crystal, symmetry, system, method, remark, surface energy per unit area [J/m2], expt.
AlGeNa(100) surface, No. 129, thickness t = 10.5 Å, RPBE, doubtful: it includes the strain energy of another functional's geometry, 0.5, -
O3SSc4Se2(100) surface, No. 5, thickness t = 13.2 Å, DFT-PBE, "doubtful: the cells may differ in a second way, such as a distortion that only some of them made, so their differences needn't come from the stated change", -0.1, -
L12 In3Sc(111) surface, -, thickness t = 7.7 Å, DFT (LDA), doubtful: it includes the strain energy of another functional's geometry, 0.9, -
AlGa2P3(11-20) surface, No. 156, thickness t = 3.8 Å, PBE+D3, -, 0.8, -
sodium bismuth sulfide (NaBiS2), No. 166, "(11-20)-oriented surface, thickness t = 4.0 Å", DFT (LDA), -, 0.4, -
fluorite calcium fluoride(110) surface, -, thickness t = 9.4 Å, DFT (LDA), -, 0.8, CaF2 (Fm-3m): surface energy 0.45 J/m² (experimental)
fluorite-type CoSi2, Fm-3m, "(110) surface, 3.8 Å film", rev-vdW-DF2, doubtful: it includes the strain energy of another functional's geometry, 1.8, -
ordered TiSi0.5Ge0.5(11-20) surface, No. 187, thickness t = 7.0 Å, SCAN, doubtful: it includes the strain energy of another functional's geometry, 1.8, -
α-lead(II) fluoride(001) surface, No. 62, thickness t = 11.5 Å, DFT-PBE, -, 0.2, -
delafossite CuInO2, R-3m, "(11-20) surface, 8.4 Å film", DFT-PBE, -, 0.8, -
β-zinc diphosphide(001) surface, -, thickness t = 3.7 Å, DFT-PBE, -, 0.5, -
rock-salt zirconium monocarbide(110) surface, -, thickness t = 10.0 Å, optB86b-vdW, doubtful: it includes the strain energy of another functional's geometry, 3.6, ZrC (Fm-3m): mean surface energy 0.9 J/m²
L10 FePd, P4/mmm, "(110) surface, 3.8 Å film", DFT-PBE, -, 1.7, -
chalcopyrite copper aluminum telluride(110) surface, -, thickness t = 6.5 Å, PET-OMAD-S (machine-learned potential), -, 0.3, -
rock-salt sodium hydride(001) surface, -, thickness t = 12.0 Å, DFT-PBE, -, 0.2, -
WP2, C2/m, "(110) surface, 11.6 Å film", CHGNet 0.3.0 (machine-learned potential), -, 0.6, -